| compound | symmetry | case | method | remark | E_f [eV] |
|---|---|---|---|---|---|
| Au8Ge | I4/mmm, tetragonal | neutral antisite Ge on the Au sublattice (Ge(Au)) (next to 11 Au and 1 Ge), 27-atom cell, Ge-rich | DFT (PBEsol) | - | 0.09 |
| Sc2CoNiGa10 | P4/mmm, tetragonal | neutral antisite Sc on the Ga sublattice (Sc(Ga)) (next to 2 Co, 7 Ga and 2 Sc), 28-atom cell, from the pure elements | r2SCAN meta-GGA | - | -0.03 |
| RuCu3Al6 | P3m1, trigonal | neutral Cu self-interstitial (Cu(i)), 40-atom cell, from the pure elements | r2SCAN meta-GGA | - | -0.40 |
| TaOI2 | - | neutral Ta-site vacancy (V(Ta)) in a sheet, 32-atom cell, from the pure elements | DFT-LDA | doubtful: it includes the strain energy of another functional's geometry | 5.91 |
| CrAl7 | Fm-3m | neutral N interstitial, 32-atom cell, Al-rich | HSE06 hybrid DFT | doubtful: it includes the strain energy of another functional's geometry | -0.24 |
| Sc4Ag2ZnAl | R-3m | neutral Al-on-Sc antisite (8-fold site), 32-atom cell, from the pure elements | HSE06 hybrid DFT | doubtful: it includes the strain energy of another functional's geometry | 0.58 |
| Mg2NiAl3 | P63/mmc | neutral Ni vacancy, 36-atom cell, from the pure elements | r2SCAN+rVV10 | doubtful: it includes the strain energy of another functional's geometry | 2.39 |
| TiClI2 | Cmcm, orthorhombic | neutral Cl-site vacancy (V(Cl)), 32-atom cell, from the pure elements | rVV10 | doubtful | 3.27 |
| PdGeSe4 | - | neutral Pd-site vacancy (V(Pd)) in a sheet, 36-atom cell, from the pure elements | r2SCAN meta-GGA | - | 4.57 |
| Ru6Al5P | Immm, orthorhombic | neutral Al-site vacancy (V(Al)) (site 1 of 3), 24-atom cell, from the pure elements | PET-OMat-S (machine-learned potential) | - | 3.39 |
| VPO4F | P-1, triclinic | neutral antisite P on the vanadium sublattice (P(V)) (site 2 of 2), 28-atom cell, from the pure elements | r2SCAN meta-GGA | - | 3.17 |
| YZrZn | Cmcm, orthorhombic | neutral Ar at an interstitial site (Ar(i)), 36-atom cell, from the pure elements | SOGGA | doubtful: it includes the strain energy of another functional's geometry | 4.32 |
| Ta2Nb6AsP7 | Pm, monoclinic | neutral antisite Ta on the Nb sublattice (Ta(Nb)) (site 2 of 6), 32-atom cell, from the pure elements | HSE06 hybrid DFT | doubtful: it includes the strain energy of another functional's geometry | 0.17 |
| CdHg2S3 | I-4m2, tetragonal | neutral antisite Hg on the S sublattice (Hg(S)) (next to 4 Hg), 30-atom cell, from the pure elements | MS-B86bl | doubtful: it includes the strain energy of another functional's geometry | 2.12 |
| gallium monosulfide | C2/m, monoclinic | neutral Ga-site vacancy (V(Ga)) (site 1 of 3), 36-atom cell, S-rich | HSE06+D3(BJ) | doubtful: it includes the strain energy of another functional's geometry | 2.28 |
| PbSn2HgTe4 | P2/m, monoclinic | neutral antisite Te on the Sn sublattice (Te(Sn)) (site 1 of 2), 32-atom cell, from the pure elements | BEEF-vdW | doubtful: it includes the strain energy of another functional's geometry | 0.80 |
| tetragonal caesium superoxide | - | neutral N at an interstitial site (N(i)), 24-atom cell, Cs-rich | DFT (PBEsol) | - | -1.05 |
| VZn3Ga3 | R-3m, rhombohedral | neutral antisite Zn on the vanadium sublattice (Zn(V)), 28-atom cell, from the pure elements | HSE06 hybrid DFT | doubtful: it includes the strain energy of another functional's geometry | 2.83 |
| Lu5Sn3O | Fmmm | neutral Lu vacancy (site 1 of 3), 36-atom cell, from the pure elements | DFT (PBEsol) | - | 1.97 |
| Ir7Al | Fm-3m, cubic | neutral Ir-site vacancy (V(Ir)) (next to 12 Ir), 32-atom cell, Al-rich | HSE06 hybrid DFT | doubtful: it includes the strain energy of another functional's geometry | 2.75 |
| SnGe3S2Se2 | R3m, rhombohedral | neutral antisite Sn on the Ge sublattice (Sn(Ge)) (site 2 of 3), 32-atom cell, from the pure elements | HSE06 hybrid DFT | doubtful: it includes the strain energy of another functional's geometry | -0.14 |
| Ti2Al | I4/mmm, tetragonal | neutral H at an interstitial site (H(i)), 27-atom cell, Ti-rich | r2SCAN meta-GGA | - | -0.58 |
| Ba3Er2O5Cl2 | I4/mmm | neutral Ba vacancy (12-fold site), 24-atom cell, from the pure elements | SCAN+rVV10 | doubtful: it includes the strain energy of another functional's geometry | 9.32 |
| YZnGa2 | P4/mmm, tetragonal | neutral antisite Ga on the Zn sublattice (Ga(Zn)), 32-atom cell, from the pure elements | HSE06 hybrid DFT | doubtful: it includes the strain energy of another functional's geometry | -0.32 |